Simulation summary

NiPtW(110) surface (space group I4mm), t_film = 7.7 Å; vdW-DF-C09 (remark: doubtful: it includes the strain energy of another functional's geometry); specific surface energy 3.31 J m⁻²
Pb₂Se₃Tl₂(110) surface (space group C2/m), t_film = 12.4 Å; PET-MAD-S 1.6 (machine-learned potential); specific surface energy 0.26 J m⁻²
Ti2Rh3 (space group I4/mmm), (001) surface, 7.5 Å film; HSE06 (remark: doubtful: it includes the strain energy of another functional's geometry); specific surface energy 1.77 J m⁻²
GaO₂Tl(010) surface (space group Ima2), t_film = 4.0 Å; MACE-MPA-0 (machine-learned potential); specific surface energy 0.62 J m⁻²
Al₃RuTa₂(101̄0) surface (space group P6₃/mmc), t_film = 8.8 Å; optB88-vdW (remark: doubtful: it includes the strain energy of another functional's geometry); specific surface energy 1.93 J m⁻²
Cd₅OS₄(100) surface (space group I4̄m2), t_film = 6.1 Å; SevenNet-0 (machine-learned potential) (remark: doubtful: the cells may differ in a second way, such as a distortion that only some of them made, so their differences needn't come from the stated change); specific surface energy 0.39 J m⁻²
Pt₂Rh₇(101̄0) surface (space group P3̄1m), t_film = 8.1 Å; mBEEF (remark: doubtful: it includes the strain energy of another functional's geometry); specific surface energy 2.33 J m⁻²
Au₈Rh(110) surface (space group I4/mmm), t_film = 12.1 Å; vdW-DF3-opt1 (remark: doubtful: it includes the strain energy of another functional's geometry); specific surface energy 1.33 J m⁻²
Ba₂CaFeO₆(110) surface (space group Fm3̄m), t_film = 11.5 Å; PBEsol; specific surface energy 1.06 J m⁻²
ordered Hg₀.₇₅Zn₀.₂₅Te(112̄0) surface (space group R3m), t_film = 11.3 Å; r2SCAN; specific surface energy 0.16 J m⁻²
CuNb₃Ru₄(100) surface (space group I4/mmm), t_film = 8.8 Å; r2SCAN+rVV10+SOC (remark: doubtful: it includes the strain energy of another functional's geometry); specific surface energy 2.82 J m⁻²
TiRhAs (space group F-43m), (110) surface, 4.1 Å film; r2SCAN; specific surface energy 1.76 J m⁻²
Pb₄S₂SeTe(101̄0) surface (space group R3̄m), t_film = 6.2 Å; AM05 (remark: doubtful: it includes the strain energy of another functional's geometry); specific surface energy 0.42 J m⁻²
Y4Al2O (space group I4/mmm), (100) surface, 6.8 Å film; r2SCAN+rVV10; specific surface energy 1.30 J m⁻²
D024 Pt₃Zr(0001) surface, t_film = 6.9 Å; SG4 (remark: doubtful: it includes the strain energy of another functional's geometry); specific surface energy 2.19 J m⁻²
CGe(112̄0) surface (space group P6̄m2), t_film = 8.0 Å; SG4 (remark: doubtful: it includes the strain energy of another functional's geometry); specific surface energy 1.92 J m⁻²
Au₈Ir(110) surface (space group I4/mmm), t_film = 6.1 Å; PBEsol; specific surface energy 1.26 J m⁻²
BPt₂(010) surface (space group Fddd), t_film = 10.7 Å; PBEsol; specific surface energy 1.71 J m⁻²
ordered Cd₀.₅Hg₀.₅S(100) surface (space group Pna2₁), t_film = 14.3 Å; r2SCAN+D3(BJ)-ATM+SOC (remark: doubtful: it includes the strain energy of another functional's geometry); specific surface energy 0.40 J m⁻²
RbSe₂Sm(112̄0) surface (space group R3̄m), t_film = 4.3 Å; SevenNet-0 (machine-learned potential); specific surface energy 0.41 J m⁻²
MgPd₄Sc₂Sn(112̄0) surface (space group R3̄m), t_film = 11.4 Å; vdW-DF2 (remark: doubtful: it includes the strain energy of another functional's geometry); specific surface energy 0.87 J m⁻²
C₂Ga₂MnMo₃(112̄0) surface (space group P3m1), t_film = 6.0 Å; HSE06 (remark: doubtful: it includes the strain energy of another functional's geometry); specific surface energy 2.15 J m⁻²
NbO₄V(001) surface (space group P2/c), t_film = 5.0 Å; HSE06; specific surface energy 1.18 J m⁻²
CsI₃Pb(110) surface (space group Cmcm), t_film = 9.0 Å; r2SCAN; specific surface energy 0.15 J m⁻²